Relaxed structures from a DFT study of Mg on C's site next to S on C's site in C (Fd-3m)

They can include metastable forms and reference structures, such as a clean host or a free molecule. Learned potentials proposed many of the starting structures, and made any amorphous part.

A periodic cell (C254MgS, charge +2, net moment 2 μB), relaxed in HSE06:
256
Lattice="-7.0907 7.0907 7.0907 7.0907 -7.0907 7.0907 7.0907 7.0907 -7.0907" pbc="T T T"
C 6.166 7.971 -4.393
C 7.755 6.083 -4.31
C 5.297 5.309 -3.536
C 8.796 5.276 -3.503
C 7.026 7.072 -3.496
C 5.295 8.867 -3.529
C 9.745 2.656 -2.656
C 4.42 4.428 -2.655
C 7.96 4.397 -2.624
C 6.158 6.203 -2.616
C 4.417 7.973 -2.648
C 7.091 1.77 -1.771
C 10.634 1.772 -1.772
C 5.316 3.546 -1.773
C 8.857 3.529 -1.756
C 3.539 5.323 -1.771
C 7.075 5.313 -1.755
C 3.538 8.857 -1.773
C 5.292 7.088 -1.748
C 9.747 0.887 -0.885
C 4.436 2.663 -0.89
C 7.976 2.65 -0.877
C 11.52 2.66 -0.887
C 2.657 4.444 -0.891
C 6.198 4.43 -0.877
C 9.745 4.429 -0.883
C 4.417 6.207 -0.873
C 7.97 6.202 -0.877
C 2.654 7.974 -0.884
C 6.198 7.974 -0.879
C 4.434 9.736 -0.893
C 2.667 11.474 -0.933
C 1.842 1.87 -0.097
C 1.766 12.362 -0.052
C 7.094 0.002 -0.001
C 10.631 0 0.001
C 5.323 1.777 -0.004
C 8.862 1.769 0.004
C 12.403 1.77 0.004
C 7.091 3.544 0.003
C 10.634 3.545 0.001
C 0.001 3.555 -0.001
C 3.561 3.571 -0.006
C 1.771 5.325 0
C 5.317 5.325 0.005
C 8.861 5.317 0.003
C 0.003 7.091 0.005
C 3.537 7.091 0.007
C 7.088 7.091 0.005
C 1.77 8.858 -0.001
C 5.318 8.858 0.002
C 3.551 10.611 -0.014
C 9.746 -0.884 0.889
S 0.977 0.832 0.941
C 4.443 0.888 0.885
C 7.978 0.886 0.888
C 11.514 0.885 0.888
C 2.684 2.705 0.882
C 6.209 2.663 0.888
C 9.747 2.658 0.886
C 0.884 4.443 0.886
C 4.44 4.447 0.889
C 7.977 4.432 0.887
C -0.888 6.206 0.887
C 2.655 6.209 0.89
C 6.204 6.208 0.889
C 0.886 7.975 0.889
C 4.429 7.976 0.889
C 2.658 9.74 0.883
C 0.874 11.508 0.89
C 7.093 -1.772 1.772
C 10.628 -1.774 1.774
C 5.332 0.006 1.767
C 8.861 0.001 1.773
C 12.392 -0.004 1.777
C 3.583 1.829 1.772
C 7.094 1.775 1.771
C 10.631 1.772 1.773
C 8.863 3.545 1.771
C 1.773 3.566 1.776
C 5.338 3.569 1.771
C -0.002 5.324 1.773
C 3.546 5.327 1.774
C 7.095 5.323 1.772
C 1.772 7.092 1.775
C 5.317 7.092 1.774
C -0.003 8.859 1.773
C 3.544 8.86 1.773
C 1.763 10.623 1.767
C -0.064 12.359 1.792
C -0.069 1.841 1.862
Mg 2.273 -0.424 2.197
C 4.457 -0.876 2.649
C 9.744 -2.658 2.658
C 7.977 -0.884 2.657
C 11.51 -0.892 2.665
C 6.213 0.892 2.661
C 9.746 0.884 2.657
C 0.886 2.7 2.692
C 4.475 2.708 2.67
C 7.979 2.658 2.656
C 11.513 2.66 2.66
C -0.889 4.44 2.66
C 2.663 4.446 2.665
C 6.215 4.443 2.659
C 9.748 4.43 2.654
C 0.887 6.208 2.658
C 4.431 6.209 2.66
C -0.887 7.975 2.656
C 2.657 7.977 2.66
C 0.879 9.741 2.662
C 4.431 9.746 2.657
C -0.933 11.479 2.661
C 2.643 11.5 2.652
C 2.862 1.177 2.872
C 7.09 -3.544 3.543
C 5.32 -1.774 3.547
C 8.86 -1.768 3.541
C 7.093 0.001 3.546
C 10.628 -0.001 3.547
C 8.862 1.767 3.539
C 7.095 3.546 3.539
C 10.632 3.542 3.54
C -1.772 5.321 3.54
C 1.772 5.327 3.549
C 5.319 5.324 3.543
C 8.863 5.315 3.537
C 0.004 7.092 3.54
C 3.543 7.093 3.545
C 7.089 7.091 3.54
C -1.774 8.859 3.539
C 1.771 8.861 3.546
C 5.316 8.862 3.544
C 3.542 10.634 3.545
C 3.597 0.05 3.607
C 1.766 1.825 3.593
C 5.339 1.788 3.553
C -0.006 3.568 3.564
C 3.553 3.569 3.557
C -0.015 10.619 3.55
C 4.425 -2.656 4.429
C 7.975 -2.648 4.421
C 6.207 -0.883 4.434
C 9.744 -0.885 4.432
C 0.874 0.883 4.446
C 7.977 0.885 4.432
C 9.748 2.646 4.42
C -0.891 2.66 4.438
C 6.215 2.666 4.437
C -2.655 4.425 4.419
C 0.888 4.446 4.442
C 4.436 4.445 4.439
C 7.979 4.422 4.418
C -0.876 6.205 4.42
C 2.658 6.209 4.433
C 6.202 6.204 4.424
C -2.651 7.975 4.417
C 0.886 7.977 4.432
C 4.426 7.978 4.428
C -0.892 9.741 4.434
C 2.643 -0.878 4.454
C 4.475 0.911 4.479
C 2.667 2.706 4.48
C 5.315 -3.544 5.317
C 8.864 -3.523 5.297
C 3.542 -1.772 5.32
C 7.09 -1.77 5.317
C 1.763 0.006 5.332
C 5.335 0.002 5.338
C 8.86 0 5.318
C -0.006 1.775 5.327
C 3.551 1.788 5.343
C 7.094 1.771 5.321
C -1.773 3.544 5.317
C 5.318 3.546 5.32
C 8.86 3.522 5.296
C 1.77 3.568 5.342
C -3.538 5.307 5.295
C 0.005 5.324 5.318
C 3.541 5.324 5.322
C 7.085 5.3 5.296
C -1.752 7.093 5.295
C 1.772 7.093 5.319
C 5.306 7.087 5.307
C -3.53 8.87 5.293
C 7.977 -4.396 6.169
C 6.2 -2.655 6.202
C 4.431 -0.884 6.209
C 7.975 -0.883 6.205
C 2.658 0.89 6.215
C 6.213 0.887 6.215
C 0.886 2.662 6.212
C 4.434 2.666 6.219
C 7.976 2.652 6.202
C -0.875 4.427 6.198
C 2.657 4.444 6.218
C 6.2 4.425 6.203
C -2.616 6.194 6.156
C 0.888 6.208 6.206
C 4.422 6.204 6.204
C 7.977 6.172 6.164
C -4.406 7.982 6.159
C -0.881 7.976 6.201
C 6.187 7.975 6.187
C 7.022 7.002 7.023
C -3.508 7.092 7.035
C 5.316 -1.771 7.092
C 3.544 0 7.095
C 1.77 1.774 7.097
C 5.318 1.771 7.097
C 0.003 3.543 7.093
C 3.538 3.546 7.098
C 7.085 3.537 7.089
C -1.752 5.311 7.076
C 1.771 5.324 7.097
C 5.295 5.302 7.087
C -4.229 5.992 7.687
C 6.187 -4.414 7.979
C 4.426 -2.655 7.977
C 2.657 -0.887 7.978
C 0.886 0.884 7.979
C 4.429 0.885 7.979
C -0.878 2.648 7.976
C 2.654 2.657 7.98
C 6.198 2.652 7.981
C -2.616 4.385 7.952
C 0.886 4.432 7.978
C 4.417 4.422 7.982
C -0.877 6.203 7.971
C 6.166 6.166 7.984
C -3.494 5.257 8.814
C 5.306 -3.534 8.867
C 3.543 -1.772 8.862
C 1.772 -0.002 8.862
C 5.317 -0.001 8.862
C 0.003 1.768 8.863
C 3.537 1.766 8.864
C -1.755 3.526 8.862
C 1.77 3.546 8.864
C 5.292 3.521 8.867
C 0.887 -0.885 9.746
C 4.431 -0.887 9.745
C -0.888 0.887 9.748
C 2.655 0.883 9.746
C 4.417 2.646 9.748
C 0.884 2.659 9.747
C -0.884 4.43 9.746
C 3.546 -0.001 10.628
C 1.771 1.773 10.63
C 3.539 3.544 10.632
C 2.663 -0.892 11.508
C 0.884 0.887 11.512
C -0.89 2.661 11.518
C 2.657 2.664 11.51
C 1.773 -0.002 12.388
C 0.001 1.774 12.399

A periodic cell (C254MgS, charge +1, net moment 1 μB), relaxed in HSE06:
256
Lattice="-7.0907 7.0907 7.0907 7.0907 -7.0907 7.0907 7.0907 7.0907 -7.0907" pbc="T T T"
C 7.088 5.32 -5.315
C 5.318 7.091 -5.317
C 6.202 4.431 -4.431
C 4.434 6.204 -4.433
C 7.082 3.545 -3.539
C 5.318 5.317 -3.547
C 3.55 7.092 -3.548
C 2.662 2.659 -2.659
C 6.199 2.657 -2.656
C 4.432 4.424 -2.666
C 2.666 6.203 -2.665
C 6.201 6.205 -2.66
C 4.434 7.975 -2.663
C 2.659 9.749 -2.66
C 9.696 2.67 -2.584
C 7.957 4.435 -2.64
C 3.545 1.772 -1.773
C 7.083 1.773 -1.767
C 1.78 3.546 -1.772
C 5.315 3.54 -1.774
C 3.547 5.303 -1.787
C 7.08 5.32 -1.766
C 5.317 7.085 -1.779
C 3.545 8.857 -1.78
C 10.597 1.773 -1.73
C 8.816 3.546 -1.721
C 2.657 0.887 -0.887
C 6.202 0.889 -0.886
C 9.732 0.882 -0.862
C 0.891 2.663 -0.881
C 4.43 2.656 -0.886
C 7.95 2.66 -0.858
C 2.661 4.425 -0.889
C 6.198 4.424 -0.885
C 0.885 6.203 -0.886
C 4.43 6.176 -0.912
C 2.655 7.959 -0.906
C 3.547 0.002 -0.001
C 7.096 0.01 -0.001
C 10.635 -0.001 0.008
C 1.773 1.772 0.001
C 5.316 1.773 0.002
C 8.852 1.776 0.016
C 0 3.546 0.008
C 3.544 3.54 -0.001
C 7.076 3.543 0.015
C 1.768 5.305 -0.004
C 5.314 5.302 -0.011
C 3.544 7.039 -0.047
C 1.739 8.837 -0.033
C 4.42 7.902 0.834
C 2.61 9.678 0.838
C 2.661 -0.886 0.889
C 6.222 -0.867 0.884
C 9.756 -0.883 0.889
C 13.294 -0.885 0.885
C 0.885 0.887 0.885
C 4.431 0.888 0.887
C 7.978 0.892 0.894
C 11.522 0.887 0.891
C -0.888 2.659 0.891
C 2.658 2.656 0.886
C 6.197 2.658 0.895
C 9.747 2.661 0.895
C 0.883 4.425 0.889
C 4.429 4.423 0.884
C 7.974 4.429 0.894
C -0.893 6.203 0.894
C 2.648 6.18 0.876
C 6.209 6.18 0.869
C 0.866 7.959 0.884
C -0.888 9.749 0.887
C 0.886 11.52 0.889
C 5.317 7.049 1.734
C 3.424 8.594 1.652
C 10.641 -1.772 1.773
C 3.559 -1.75 1.787
C 7.141 -1.726 1.772
C 1.771 0.002 1.776
C 5.324 0.008 1.773
C 8.878 0.015 1.776
C -0.001 1.772 1.774
C 3.544 1.772 1.773
C 7.089 1.775 1.778
C 10.638 1.776 1.777
C -1.777 3.543 1.777
C 1.771 3.54 1.773
C 5.314 3.541 1.776
C 8.862 3.546 1.779
C -0.015 5.303 1.776
C 3.539 5.304 1.767
C 7.091 5.31 1.772
C 1.725 7.04 1.772
C -1.776 7.092 1.778
C -0.008 8.857 1.773
C -1.772 10.636 1.773
C 1.749 10.622 1.787
C 6.279 -2.606 2.649
C 2.605 7.902 2.649
C 9.758 -2.657 2.658
C 2.61 -2.611 2.731
C 0.871 -0.872 2.664
C 4.441 -0.874 2.669
C 8.005 -0.86 2.658
C -0.89 0.889 2.659
C 2.659 0.888 2.66
C 6.206 0.891 2.662
C 9.757 0.893 2.66
C -2.66 2.66 2.661
C 0.886 2.656 2.658
C 4.43 2.658 2.659
C 7.976 2.66 2.662
C -0.894 4.424 2.66
C 2.656 4.423 2.658
C 6.203 4.428 2.66
C -2.661 6.204 2.662
C 0.859 6.176 2.658
C 4.427 6.187 2.656
C -0.891 7.975 2.662
C 0.874 9.74 2.669
C -2.658 9.75 2.659
C 7.132 -3.507 3.545
C 8.879 -1.762 3.543
C -0.008 0.007 3.546
C 7.096 0.007 3.545
C -1.774 1.773 3.544
C 1.774 1.773 3.544
C 5.317 1.774 3.545
C 8.864 1.774 3.546
C -3.546 3.546 3.547
C -0.002 3.54 3.543
C 3.547 3.541 3.542
C 7.09 3.545 3.547
C -1.775 5.317 3.546
C 1.761 5.302 3.543
C 5.316 5.312 3.544
C 3.506 7.049 3.545
C -3.545 7.091 3.547
C -0.008 7.085 3.545
C -1.775 8.864 3.545
C -3.542 10.634 3.542
C 5.323 -1.763 3.552
C 1.739 -1.739 3.572
C 3.545 0.008 3.552
C 1.763 8.858 3.552
C 3.424 -3.425 3.815
C 8 -2.642 4.437
C 6.208 -0.879 4.436
C 0.885 0.889 4.43
C 4.434 0.891 4.434
C 7.976 0.888 4.429
C -0.885 2.657 4.428
C 2.667 2.658 4.425
C 6.201 2.659 4.429
C -2.659 4.431 4.431
C 0.887 4.424 4.426
C 4.432 4.428 4.431
C 7.976 4.433 4.432
C -0.889 6.205 4.429
C 2.641 6.18 4.437
C 6.197 6.207 4.425
C -2.66 7.98 4.429
C 0.879 7.973 4.436
C 6.252 -4.343 4.48
C 4.42 -2.606 4.507
C 2.655 -0.867 4.45
C 4.342 7.929 4.481
C 7.094 -5.31 5.323
C 7.094 -1.766 5.322
C 1.77 0.01 5.325
C 5.317 0.007 5.324
C 8.861 -0.006 5.308
C 0.005 1.773 5.311
C 3.55 1.775 5.317
C 7.083 1.772 5.311
C -1.767 3.545 5.311
C 1.787 3.543 5.304
C 5.318 3.545 5.318
C 8.861 3.543 5.317
C -3.543 5.32 5.317
C 0.006 5.32 5.308
C 3.544 5.31 5.319
C 7.089 5.32 5.318
C -1.773 7.098 5.311
C 1.766 7.087 5.322
C 5.31 7.086 5.323
C 5.317 -3.506 5.36
C 3.544 -1.726 5.37
C 6.197 -6.198 6.202
C 4.427 -4.428 6.222
C 2.648 -2.649 6.229
C 6.209 -2.642 6.229
C 0.886 -0.886 6.206
C 4.43 -0.86 6.233
C -0.883 0.882 6.198
C 2.666 0.892 6.206
C 6.201 0.888 6.204
C -2.65 2.649 6.193
C 0.914 2.66 6.178
C 4.434 2.66 6.205
C 7.962 2.654 6.19
C -4.43 4.43 6.205
C -0.869 4.435 6.185
C 2.666 4.429 6.202
C 6.203 4.433 6.204
C -6.205 6.205 6.204
C -2.655 6.219 6.19
C 0.887 6.205 6.204
C 4.427 6.2 6.21
C 0.051 3.546 7.044
C 7.089 -7.09 7.089
C 5.316 -5.316 7.098
C 3.539 -3.54 7.105
C 1.768 -1.768 7.104
C 5.314 -1.762 7.107
C 0.003 -0.004 7.085
C 3.547 0.015 7.106
C 7.08 -0.006 7.089
C -1.767 1.767 7.082
C 1.788 1.776 7.08
C 5.318 1.774 7.093
C -3.532 3.531 7.068
C 3.55 3.546 7.09
C 7.088 3.543 7.09
C -5.314 5.314 7.096
C 1.785 5.323 7.086
C 5.318 5.317 7.092
C -1.747 5.351 7.058
C -0.812 2.67 7.924
C -2.588 4.48 7.929
C 4.429 -2.657 7.986
C 2.661 -0.883 7.985
C 0.91 0.882 7.96
C 4.432 0.893 7.986
C 2.667 2.661 7.975
C 0.91 4.442 7.967
C 4.434 4.432 7.977
C -1.504 3.666 8.743
C 0.042 1.773 8.825
C 3.544 -1.772 8.869
C 1.78 -0.001 8.863
C 3.549 1.776 8.866
C 1.786 3.551 8.858
Mg -3.173 3.172 9.237
C 0.891 -0.891 9.746
C -0.838 0.838 9.661
C 0.903 2.663 9.746
C 2.658 -2.659 9.753
C 2.662 0.887 9.751
S -1.927 1.927 10.482
C 1.773 -1.774 10.637
C 0.004 -0.004 10.629
C 1.779 1.775 10.635
C 2.657 -0.885 11.522
C 0.883 0.893 11.516
C 1.77 0.001 12.408

A periodic cell (C254MgS), relaxed in HSE06:
256
Lattice="-7.0907 7.0907 7.0907 7.0907 -7.0907 7.0907 7.0907 7.0907 -7.0907" pbc="T T T"
C 6.206 6.202 -6.2
C 7.089 5.318 -5.317
C 5.315 7.084 -5.316
C 6.204 4.432 -4.431
C 4.43 6.2 -4.431
C 7.972 6.202 -4.433
C 6.198 7.966 -4.425
C 8.855 5.319 -3.553
C 3.545 3.546 -3.546
C 7.09 3.547 -3.545
C 5.319 5.316 -3.546
C 7.088 7.084 -3.543
C 5.307 8.843 -3.535
C 2.659 2.659 -2.66
C 6.206 2.661 -2.657
C 9.754 2.67 -2.657
C 4.436 4.432 -2.663
C 7.974 4.433 -2.66
C 6.203 6.2 -2.658
C 4.427 7.967 -2.654
C 7.095 1.792 -1.754
C 10.636 1.774 -1.771
C 5.318 3.546 -1.773
C 8.86 3.55 -1.771
C 3.556 5.321 -1.783
C 7.089 5.316 -1.772
C 5.32 7.085 -1.769
C 3.544 8.863 -1.771
C 2.659 0.886 -0.887
C 6.206 0.888 -0.884
C 9.754 0.889 -0.876
C 4.432 2.659 -0.887
C 7.975 2.669 -0.876
C 11.515 2.657 -0.889
C 2.674 4.439 -0.902
C 6.204 4.432 -0.885
C 9.741 4.433 -0.891
C 4.439 6.206 -0.887
C 7.974 6.201 -0.884
C 2.661 7.984 -0.889
C 6.206 7.963 -0.87
C 4.429 9.745 -0.876
C 2.648 11.524 -0.876
C 1.838 5.395 -0.065
C 3.545 0 0.001
C 7.09 0 0.002
C 10.636 -0.006 0.007
C 1.769 1.77 0.004
C 5.318 1.773 0.001
C 8.86 1.775 0.004
C 12.392 1.752 -0.002
C 3.548 3.549 0.004
C 10.628 3.543 -0.002
C 7.09 3.551 0.005
C 5.321 5.318 0.001
C 8.858 5.317 -0.001
C 3.566 7.108 -0.002
C 7.09 7.083 0.008
C 1.774 8.871 -0.002
C 0.001 10.641 -0.001
C 1.767 12.409 0.005
C -0.001 14.178 0.001
C 2.657 -0.887 0.886
C 6.204 -0.886 0.887
C 9.747 -0.89 0.889
C 0.884 0.881 0.888
C 4.436 0.882 0.887
C 7.974 0.886 0.887
C 11.51 0.872 0.89
C 2.675 2.643 0.894
C 6.204 2.66 0.886
C 9.741 2.654 0.888
C 4.437 4.434 0.888
C 7.974 4.434 0.888
C 2.695 6.241 0.889
C 6.207 6.203 0.891
C 0.891 7.986 0.881
C 4.445 7.989 0.89
C 2.664 9.758 0.888
C 0.884 11.525 0.888
S 0.778 4.54 0.995
C 3.544 -1.771 1.771
C 7.089 -1.771 1.772
C 10.635 -1.774 1.774
C 1.771 -0.003 1.773
C 5.319 -0.001 1.771
C 8.855 -0.007 1.773
C 10.607 1.745 1.776
C -0.005 1.758 1.777
C 3.556 1.762 1.775
C 7.089 1.773 1.771
C 1.838 3.48 1.85
C 5.321 3.547 1.773
C 8.858 3.545 1.772
C 3.559 5.322 1.777
C 7.091 5.319 1.774
C 1.837 7.143 1.791
C 5.324 7.094 1.775
C 0.007 8.873 1.765
C 3.573 8.892 1.776
C -1.773 10.638 1.773
C 1.773 10.641 1.772
Mg -0.461 5.779 2.234
C -0.874 7.994 2.647
C 2.656 -2.656 2.655
C 6.206 -2.654 2.656
C 9.748 -2.659 2.659
C 4.43 -0.886 2.655
C 7.972 -0.888 2.656
C 2.659 0.879 2.661
C 6.203 0.888 2.655
C 9.733 0.872 2.657
C 0.883 2.623 2.696
C 11.475 2.611 2.656
C 4.439 2.659 2.661
C 7.974 2.662 2.655
C 2.695 4.434 2.696
C 6.207 4.436 2.657
C 9.742 4.427 2.66
C 4.442 6.211 2.665
C 2.707 8.025 2.656
C 0.891 9.757 2.66
C -1.033 4.181 2.805
C 1.137 6.351 2.805
C 3.546 -3.538 3.539
C 5.315 -1.77 3.539
C 8.862 -1.772 3.542
C 3.541 -0.002 3.54
C 7.088 0.003 3.539
C 10.632 -0.006 3.544
C 5.32 1.777 3.54
C 8.856 1.772 3.539
C 7.09 3.554 3.538
C 5.324 5.321 3.548
C 8.861 5.318 3.545
C -1.77 8.862 3.542
C 1.774 1.752 3.562
C -0.019 3.481 3.598
C 3.566 3.543 3.562
C 10.616 3.53 3.55
C -1.822 5.243 3.595
C 1.837 5.337 3.598
C 0.075 7.14 3.595
C 3.565 7.101 3.556
C 1.788 8.883 3.55
C 4.42 -2.655 4.418
C 7.975 -2.657 4.426
C 2.643 -0.888 4.418
C 6.198 -0.88 4.421
C 9.75 -0.885 4.424
C 0.882 0.872 4.444
C 4.427 0.891 4.421
C 7.973 0.898 4.418
C 2.661 2.657 4.439
C 6.206 2.675 4.418
C 9.739 2.655 4.434
C 0.891 4.427 4.441
C 4.445 4.436 4.444
C 7.976 4.435 4.431
C -4.434 6.202 4.434
C -0.874 6.192 4.449
C 6.208 6.205 4.433
C -2.655 7.972 4.427
C 4.442 7.982 4.436
C -0.884 2.611 4.479
C -2.698 4.415 4.47
C 2.707 6.202 4.479
C 0.903 8.016 4.47
C 5.301 -3.547 5.298
C 8.86 -3.542 5.315
C 3.517 -1.769 5.291
C 7.086 -1.768 5.304
C 1.765 -0.006 5.318
C 5.307 0.01 5.298
C 8.865 0.017 5.298
C -0.004 1.745 5.346
C 3.544 1.774 5.318
C 7.087 1.801 5.291
C -1.778 3.53 5.338
C 1.774 3.543 5.326
C 8.859 3.548 5.32
C 5.324 3.552 5.318
C -3.565 5.313 5.337
C 0.007 5.311 5.328
C 3.573 5.321 5.346
C 7.092 5.32 5.319
C -5.319 7.091 5.318
C -1.77 7.088 5.317
C 1.788 7.096 5.338
C 5.323 7.089 5.322
C -3.545 8.862 5.317
C 7.969 -4.447 6.189
C 6.168 -2.656 6.168
C 4.384 -0.889 6.156
C 7.974 -0.85 6.168
C 2.648 0.889 6.2
C 6.207 0.934 6.156
C 0.885 2.654 6.213
C 4.429 2.67 6.2
C 7.975 2.667 6.2
C -0.887 4.427 6.212
C 2.664 4.433 6.213
C 6.208 4.435 6.207
C -6.205 6.204 6.206
C -2.661 6.202 6.207
C 0.891 6.205 6.212
C 4.446 6.202 6.22
C 6.203 7.97 6.204
C 7.013 -3.611 7.025
C 5.265 -1.754 7.026
C 7.072 0.052 7.026
C 3.525 0.005 7.075
C -1.767 1.772 7.098
C 1.768 1.775 7.093
C 5.313 1.793 7.075
C -3.548 3.548 7.095
C 0.001 3.545 7.095
C 3.543 3.55 7.093
C -1.773 5.318 7.093
C 1.773 5.317 7.095
C 5.325 5.319 7.099
C 6.058 -0.74 7.726
C 6.168 -4.468 7.98
C 4.422 -2.664 7.972
C 2.651 -0.886 7.972
C 0.885 0.886 7.98
C 4.393 0.925 7.96
C -0.883 2.662 7.98
C 2.648 2.669 7.979
C 6.203 2.667 7.972
C -2.658 4.435 7.978
C 0.884 4.434 7.979
C 4.432 4.433 7.98
C 5.268 0.049 8.788
C 5.265 -3.61 8.882
C 3.535 -1.78 8.856
C 1.77 0 8.864
C 0.001 1.773 8.865
C 3.526 1.792 8.858
C -1.765 3.554 8.864
C 1.767 3.55 8.864
C 4.414 -0.899 9.737
C 2.657 0.888 9.747
C -2.645 2.675 9.748
C 0.886 2.66 9.749
C 4.429 2.661 9.747
C 0.886 -0.886 9.75
C -0.883 0.888 9.751
C 0.002 -0.001 10.635
C 3.546 -0.003 10.633
C -1.767 1.777 10.634
C 1.772 1.773 10.636
C -0.001 3.547 10.633
C 0.886 0.882 11.518
C -0.888 2.659 11.515
C -0.003 1.762 12.398
